[rev-vdW-DF2] decomposition of adsorbed RhCl(CO) to adsorbed RhCl and CO over the rhodium (211) surface with 5.6 preadsorbed CO per square nanometer, simulation cell of 1.07 nm² in the surface plane (remark: the saddle has no imaginary mode on a rigid slab; the saddle is mainly another motion than the bond's breaking): Rh-C distance in the transition state (breaking bond) = 3.02 Å, net Bader charge on the adsorbate in the transition state = -0.34 e, zero-point correction to the forward barrier = 0.01 eV
[PBEsol on r²SCAN geometries] Ti₃SiC₂ [P6₃/mmc], Rh diffusing by the vacancy mechanism, substitutional on the Si site, paired with V_Si (remark: not checked against measurements; a lower path may be missing; activation energies built on it missed their lab check): migration barrier (within the (001) plane) = 0.80 eV, top of the highest hop in which the guest moves (above the lowest guest-vacancy pair) = 0.23 eV
[r2SCAN] amorphous In-Ga-Zn-O (In:Ga:Zn = 3:1:1), Zn atom (neighbours O at 1.94, 1.98 and 2.08 Å; H at 1.61 Å; nearest metal Ga at 2.87 Å; 1.61 Å from the defect) at an O vacancy with one H 2.7 Å away (charge -1; as H on metal; the missing O was bonded to 2 In and 1 Ga; the metals nearest to the vacant site are In at 1.5 Å, Ga at 1.7 Å, In at 2.9 Å, Zn at 3.2 Å and In at 3.3 Å) (remark: not checked against measurements; a learned potential made the glass; metals trap two of the electrons, and in HSE06 such forms are almost never as stable as charge +1; includes a lasting rearrangement of the glass; without the cell's charged background, about 0.2 eV higher per unit of positive charge; with the core hole its sign may differ): initial-state Zn 1s binding-energy shift (relative to its element's mean in the defect-free film) = 0.25 eV, initial-state Zn 1s binding-energy shift (relative to the same atom without the defect) = -0.07 eV
[HISS + one-dimensional multiphonon theory with HSE06 coupling] 2H-WSe₂, Cl_Se, net magnetization 0 μB (q = +1), 1 μB (q = 0) (remark: the carrier changes its orbital on the way; from an extrapolated curve; near or past the s-wave limit, so it only shows fast capture; such values missed their lab check badly, and real capture can be far faster): direct multiphonon capture cross-section at 300 K (electron capture at charge +1) = 1.6e-13 cm²
[G0W0@ωB97X-D3(BJ)//ωB97X-D3(BJ)] gaseous RhCp(CO)(PMe3), name: carbonyl(cyclopentadienyl)(trimethylphosphine)rhodium (remark: not checked against measurements): binding energy of occupied level 1 (counted from the highest, with levels of like energy grouped) = 6.6 eV, binding energy of occupied level 2 (counted from the highest, with levels of like energy grouped) = 7.4 eV, binding energy of occupied level 3 (counted from the highest, with levels of like energy grouped) = 8.2 eV, binding energy of occupied level 4 (counted from the highest, with levels of like energy grouped) = 8.7 eV, binding energy of occupied level 5 (counted from the highest, with levels of like energy grouped) = 9.1 eV, binding energy of occupied level 6 (counted from the highest, with levels of like energy grouped) = 9.7 eV
[r²SCAN+rVV10 + harmonic transition-state theory on rescaled r²SCAN geometries and vibrations] RuTi [Pm3̄m], N hopping between interstitial positions (remark: not checked against measurements): log10 of the diffusivity in m²/s (100 °C) = -33.9, log10 of the diffusivity in m²/s (400 °C) = -21.7, log10 of the diffusivity in m²/s (800 °C) = -16.0, activation energy of diffusion (Arrhenius slope at 400 °C) = 2.03 eV, log10 of the diffusion prefactor D0 in m²/s (400 °C) = -6.5
[harmonic transition-state theory on optB88-vdW//rev-vdW-DF2] reaction Zr(CH3CH(CH2)CH3)Cp2Cl* → Zr(CH3C(CH2)CH3)Cp2Cl* + H* on Al-terminated D023-ZrAl3(110) (remark: the same calculation in rev-vdW-DF2 missed its lab check on barriers): log10 of the forward rate constant in s⁻¹ (200 °C) = 2.8, log10 of the forward rate constant in s⁻¹ (300 °C) = 4.6, log10 of the forward rate constant in s⁻¹ (400 °C) = 5.9, log10 of the backward rate constant in s⁻¹ (300 °C, per site at unit coverages) = 5.4
[a mean-field microkinetic model on rev-vdW-DF2 (worse than guessing on published processes)] thermal ALD of HfSi on Si-terminated HfSi(210) (setting with b < c < a) by sequential exposure to Hf(N(CH₃)₂)4 and then SiH₃Cl, doses: 10 Pa for 2 s then 100 Pa for 10 s, with 5 s purges (remark: this model missed its lab check; growth from the precursor alone may be false; the model has no sink for the precursor's carbon, so any that stays limits growth; saturation is unsure, as dense layers rebuild the surface; no growth of HfSi, with solid SiC favoured; that may be false, as this functional puts deposition too far uphill; the precursor alone deposits more if its residues can form a compound; not yet steady): net Hf growth per cycle (300 °C) = 0.00 atoms/nm², net Si growth per cycle (300 °C) = 0.0093 atoms/nm²
[ωB97M-V/C-PCM//B3LYP-D4] water-induced Si–Br bond scission in the Si(SiH₃)₃–Br cluster model of post-halogen-etch Si in aqueous media, +6 explicit H2O, pure H2O, associative (remark: this method missed its lab check; no saddle was found, so a constrained structure stands in for it): Gibbs energy of the first transition state relative to the separated reactants (Si-O forms, 25 °C) = 29.5 kJ/mol
[r2SCAN] Re [P63/mmc], in tension along [10-10], other stresses relaxed (remark: in r2SCAN the structure is unstable, or nearly so, even before it's strained): strain energy (at 1% tensile strain) = 2.1 meV/atom, strain energy (at 2.5% tensile strain) = 12.9 meV/atom, strain energy (at 5% tensile strain) = 48.0 meV/atom, strain energy (at 7.5% tensile strain) = 99.2 meV/atom, strain energy (at 10% tensile strain) = 162.4 meV/atom, strain energy (at 12.5% tensile strain) = 236.4 meV/atom
[rev-vdW-DF2] cyclo[C(O)CCHCH₂CHCCH₂CH₂]* → CCHCH₂CHCCH₂CH₂CO* on Pt(111) (remark: this method missed its lab check): activation barrier from the adsorbed reactant = 0.97 eV
[r²SCAN ΔSCF on r²SCAN+rVV10 geometries] clean TiN(100) surface, Cl atom (bonded to Ta) of intact adsorbed TaCl5, adsorbed at an areal density of 0.86/nm² (remark: not checked against measurements): initial-state part of the Cl 2p3/2 shift (relative to Cl bonded to Ta in gaseous TaCl5, a mean over 5 such atoms, after adding the adsorbate-free surface's work function) = -3.51 eV
[HISS] a Si vacancy near the interface of Hf0.5Zr0.5O2/SiO2 on Si(001), 1.7 Å into the Si from interface 1, the upper (001) face of Si against SiO2, at a site bonded to 4 Si, Fermi level at the VBM of Si, against Si (remark: one site in one model; a nearby site is lower; a lower state of another sort isn't counted; the defect moves or rebonds away from this site; includes a wider rearrangement of the stack; not checked against measurements): formation energy (charge +1) = 3.22 eV
[B3LYP-D4/C-PCM with no outer waters] [Al(C₉H₆NO)(H₂O)₄]2+ cation in aqueous media, octahedral, singlet, ligand bound by 1 phenolic O and 1 ring N; ligand, in any protonation state: 8-hydroxyquinolinate: bond length from Al to the ligand's phenolic O = 1.831 Å, bond length from Al to the ligand's ring N = 1.986 Å, shortest bond length from Al to water = 1.914 Å, longest bond length from Al to water = 1.957 Å
[HSE06 on r²SCAN geometries] an extra Mo atom in amorphous MgAl2O4, charge +3, mean over cells (remark: not checked against measurements; a learned potential made the glass): barrier to migrate 10 Å from its lowest site = 3.18 eV
[ωB97M-V/SMD//B3LYP-D4] the aqueous cleavage of the Si-Ge bond of Si(GeH3)2(OH)-GeH3 (a cluster model of SiGe) by water (helped by NH3), 3 further explicit waters, etchant at 1 mol/L, direct path with no adduct (remark: this method missed its lab check; ωB97M-V's barriers for Ge and SiGe are far above those from measured etch rates): Gibbs energy barrier at 25 °C (largest rise from the reactants or any minimum reached first) = 56.4 kJ/mol, log10 of the Eyring rate per bond in s⁻¹ (25 °C, 1 mol/L of etchant) = 2.9, log10 of the second-order Eyring rate constant per bond in L mol⁻¹ s⁻¹ (25 °C, dilute limit) = 2.9